Formula, Space group, Functional, Direct absorption edge (α = 1 μm⁻¹) [eV], Calculated E_onset − Eg [eV], Direct absorption edge (α = 10 μm⁻¹) [eV], Direct-transition absorption coefficient α(589 nm) [per μm], Ideal PCE at 0.5 μm absorber thickness (direct transitions only) [%]
trigonal YPbRbCl6, "P-31c, #163", r2SCAN+rVV10 shifted to the HSE06 gap, 5.74, 0.15, 5.74, 0.00, 0.0
triclinic V2O3F3, "P1, #1", r2SCAN+U shifted to the HSE06 gap, 2.83, 0.01, 3.11, 0.00, 6.4